compound  space group  functional  remark  ΔEf [eV atom⁻¹]
LiCuIn2Se2S2  C2, #5  PBEsol+D3  -  -0.7
In6AlN5Sb2  R3m  GAM  doubtful: it includes the strain energy of another functional's geometry  0.4